Relaxed structures from a DFT study of these cases:
- the reaction Cu* + H(Me2amd)(g) → Cu(Me2amd)* + H* (on O) (Me2amd = N,N'-dimethylacetamidinate) at a top Cu atom (originally bonded to 3 O) on bare CuO(111)
- a top Cu atom (originally bonded to 3 O) carrying 1 Me2amd (the surface has 1 H on its O atoms; Me2amd = N,N'-dimethylacetamidinate) on bare CuO(111)

They can include metastable forms and reference structures, such as a clean host or a free molecule. Learned potentials proposed many of the starting structures, and made any amorphous part.

A slab (C4Cu64H10N2O64), relaxed in r2SCAN+rVV10 with the first 32 atoms held:
144
Lattice="11.4928 0 0 -4.6043 12.0532 0 0 0 27.5" pbc="T T F"
O -0.957 4.084 6
O 1.908 4.104 6.036
O 4.789 4.084 6
O 7.654 4.104 6.036
O -3.258 10.11 6.002
O -0.391 10.13 6.024
O 2.489 10.11 6.002
O 5.355 10.13 6.024
Cu 0.477 5.282 6.406
Cu 3.379 5.284 6.414
Cu 6.224 5.282 6.406
Cu 9.125 5.284 6.414
Cu -1.823 11.306 6.404
Cu 1.077 11.31 6.412
Cu 3.924 11.306 6.404
Cu 6.823 11.31 6.412
Cu 1.653 2.388 6.542
Cu 4.533 2.367 6.522
Cu 7.399 2.388 6.542
Cu 10.28 2.367 6.522
Cu -0.644 8.418 6.542
Cu 2.236 8.392 6.523
Cu 5.103 8.418 6.542
Cu 7.982 8.392 6.523
O 1.373 0.529 6.86
O 4.236 0.52 6.859
O 7.12 0.529 6.86
O 9.982 0.52 6.859
O 1.934 6.548 6.859
O 7.68 6.548 6.859
O -0.93 6.558 6.861
O 4.816 6.558 6.861
O 4.58 2.587 8.439
O 10.332 2.586 8.441
O 2.295 8.603 8.444
O 8.04 8.613 8.439
O 1.684 2.565 8.468
O 7.431 2.556 8.466
O -0.607 8.586 8.465
O 5.147 8.587 8.464
Cu 1.407 0.716 8.826
Cu 4.274 0.744 8.808
Cu 7.147 0.701 8.82
Cu 10.024 0.747 8.811
Cu -0.881 6.748 8.832
Cu 4.859 6.746 8.826
Cu 1.985 6.78 8.831
Cu 7.74 6.779 8.816
Cu 0.274 3.793 8.893
Cu 3.121 3.773 8.87
Cu 6.02 3.787 8.887
Cu 8.868 3.768 8.865
Cu -2.018 9.81 8.901
Cu 0.828 9.781 8.883
Cu 3.731 9.802 8.903
Cu 6.579 9.795 8.873
O 4.562 4.95 9.358
O -1.186 4.952 9.356
O 1.709 4.977 9.37
O 7.454 4.971 9.352
O 2.269 10.945 9.381
O -3.477 10.972 9.37
O -0.584 10.984 9.368
O 5.161 10.992 9.359
O 1.46 1.031 10.749
O 4.305 1.01 10.735
O 7.2 1.024 10.725
O 10.059 1 10.751
O 2.035 7.048 10.794
O 7.808 7.031 10.757
O -0.79 7.06 10.759
O 4.926 7.06 10.75
Cu -0.003 2.184 11.211
Cu 2.894 2.211 11.23
Cu 5.742 2.184 11.202
Cu 8.634 2.201 11.221
Cu 6.386 8.227 11.238
Cu 1.747 5.229 11.307
Cu 7.49 5.224 11.287
Cu -1.131 5.252 11.269
Cu 4.623 5.259 11.275
Cu -2.244 8.216 11.269
Cu 3.472 8.222 11.273
Cu 0.631 8.259 11.305
Cu -0.526 11.247 11.3
Cu 5.225 11.246 11.298
Cu -3.392 11.281 11.293
Cu 2.349 11.268 11.287
O 4.331 3.412 11.648
O 10.07 3.4 11.635
O 1.43 3.39 11.684
O 7.174 3.384 11.675
O 4.93 9.411 11.683
O 7.816 9.438 11.657
O -0.821 9.428 11.787
O 2.081 9.427 11.841
O -1.139 5.382 13.232
O 4.657 5.443 13.241
O 7.502 5.459 13.24
O -0.405 11.579 13.184
O 2.441 11.598 13.176
O 1.791 5.443 13.279
O -3.307 11.461 13.261
O 5.311 11.473 13.256
Cu 10.143 3.529 13.562
Cu 1.536 3.584 13.601
Cu 4.394 3.588 13.575
Cu 7.259 3.626 13.595
Cu -3.644 9.609 13.573
Cu 4.964 9.633 13.593
Cu -0.111 0.67 13.726
Cu 2.742 0.703 13.697
Cu 8.484 0.738 13.686
Cu 5.629 0.776 13.697
Cu 0.284 6.611 13.685
Cu -2.529 6.685 13.679
Cu 3.265 6.674 13.728
Cu 6.08 6.734 13.7
Cu -0.697 9.682 13.711
Cu 1.994 9.804 13.741
O -1.084 7.833 14.022
O 1.32 1.871 14.139
O 4.652 7.918 14.143
O 7.557 7.897 14.094
O 9.969 1.842 14.16
O 4.182 1.903 14.169
O 7.079 1.933 14.185
O 1.765 7.855 14.234
H 1.71 7.996 15.192
N -0.526 10.091 15.591
N 1.769 10.33 15.591
H 3.841 10.479 15.711
H -2.43 9.31 15.824
H 3.012 11.986 16.123
C 0.578 10.507 16.177
C 2.958 10.891 16.21
C -1.795 10.067 16.295
H -2.317 11.033 16.252
H -1.693 9.775 17.344
H 3.045 10.625 17.268
H 5.744 0.042 17.488
C 0.529 11.192 17.519
H -0.482 11.478 17.788
H 0.933 10.552 18.307

A slab (C4Cu64H10N2O64, net moment 2 μB), relaxed in r2SCAN+rVV10 with the first 32 atoms held:
144
Lattice="11.4928 0 0 -4.6043 12.0532 0 0 0 27.5" pbc="T T F"
O -0.957 4.084 6
O 1.908 4.104 6.036
O 4.789 4.084 6
O 7.654 4.104 6.036
O -3.258 10.11 6.002
O -0.391 10.13 6.024
O 2.489 10.11 6.002
O 5.355 10.13 6.024
Cu 0.477 5.282 6.406
Cu 3.379 5.284 6.414
Cu 6.224 5.282 6.406
Cu 9.125 5.284 6.414
Cu -1.823 11.306 6.404
Cu 1.077 11.31 6.412
Cu 3.924 11.306 6.404
Cu 6.823 11.31 6.412
Cu 1.653 2.388 6.542
Cu 4.533 2.367 6.522
Cu 7.399 2.388 6.542
Cu 10.28 2.367 6.522
Cu -0.644 8.418 6.542
Cu 2.236 8.392 6.523
Cu 5.103 8.418 6.542
Cu 7.982 8.392 6.523
O 1.373 0.529 6.86
O 4.236 0.52 6.859
O 7.12 0.529 6.86
O 9.982 0.52 6.859
O 1.934 6.548 6.859
O 7.68 6.548 6.859
O -0.93 6.558 6.861
O 4.816 6.558 6.861
O 4.586 2.586 8.438
O 10.332 2.587 8.439
O 2.292 8.603 8.444
O 8.035 8.608 8.441
O 1.689 2.556 8.466
O 7.433 2.557 8.467
O -0.609 8.583 8.465
O 5.141 8.584 8.467
Cu 1.414 0.71 8.829
Cu 4.284 0.744 8.808
Cu 7.155 0.704 8.825
Cu 10.031 0.751 8.812
Cu -0.891 6.745 8.831
Cu 4.849 6.742 8.831
Cu 1.977 6.775 8.827
Cu 7.73 6.776 8.819
Cu 0.278 3.786 8.894
Cu 3.124 3.767 8.87
Cu 6.021 3.786 8.894
Cu 8.869 3.767 8.868
Cu -2.021 9.806 8.898
Cu 0.828 9.781 8.881
Cu 3.726 9.803 8.9
Cu 6.575 9.792 8.869
O 5.16 10.996 9.349
O -1.185 4.947 9.364
O 4.562 4.944 9.37
O 1.712 4.969 9.355
O 7.456 4.969 9.36
O -3.48 10.965 9.372
O -0.588 10.983 9.358
O 2.267 10.951 9.38
O 4.332 1.005 10.737
O 7.226 1.023 10.737
O 1.485 1.014 10.757
O 10.08 1.008 10.755
O 2.004 7.03 10.778
O 7.776 7.034 10.764
O -0.822 7.064 10.755
O 4.899 7.056 10.758
Cu 0.022 2.196 11.212
Cu 2.918 2.214 11.218
Cu 5.763 2.181 11.213
Cu 8.661 2.206 11.237
Cu 6.354 8.231 11.237
Cu 1.72 5.199 11.297
Cu 7.479 5.223 11.295
Cu -1.13 5.26 11.277
Cu 4.6 5.258 11.293
Cu -2.275 8.221 11.263
Cu 3.436 8.213 11.262
Cu 0.609 8.253 11.291
Cu -0.533 11.242 11.285
Cu 5.208 11.249 11.281
Cu -3.402 11.279 11.296
Cu 2.345 11.268 11.291
O 1.462 3.356 11.664
O 4.358 3.407 11.662
O 7.195 3.381 11.684
O 10.089 3.416 11.667
O 4.895 9.415 11.664
O 7.786 9.444 11.671
O -0.851 9.426 11.781
O 2.052 9.434 11.8
O 1.707 5.483 13.247
O 5.268 11.481 13.235
O -0.414 11.559 13.172
O 2.417 11.554 13.193
O -1.105 5.438 13.258
O 4.571 5.459 13.266
O 7.472 5.457 13.254
O -3.338 11.491 13.291
Cu -1.272 3.566 13.591
Cu 4.318 3.6 13.597
Cu 7.236 3.619 13.601
Cu 4.928 9.643 13.575
Cu 7.815 9.618 13.583
Cu -0.173 0.641 13.733
Cu 2.755 0.657 13.727
Cu 5.614 0.748 13.698
Cu 8.45 0.728 13.684
Cu 1.534 3.689 13.73
Cu 0.308 6.669 13.672
Cu 3.175 6.748 13.7
Cu 6.033 6.725 13.696
Cu 8.93 6.685 13.674
Cu -0.737 9.671 13.701
Cu 1.911 9.703 13.72
O -1.087 7.816 13.988
O 9.956 1.859 14.148
O 1.673 7.831 14.096
O 4.623 7.933 14.104
O 7.525 7.898 14.083
O 4.156 1.881 14.165
O 7.052 1.917 14.173
O 1.313 1.899 14.372
H 1.301 1.911 15.337
N 1.661 10.313 15.537
N -0.629 10.047 15.579
H 3.738 10.384 15.606
H -2.52 9.207 15.767
C 0.506 10.36 16.185
C 2.882 10.722 16.201
C -1.853 9.863 16.334
H 2.967 11.814 16.296
H -2.382 10.81 16.517
H 3 10.272 17.191
H -1.692 9.369 17.297
C 0.495 10.806 17.626
H 1.154 11.664 17.757
H -0.501 11.089 17.953
H 0.86 10.009 18.279
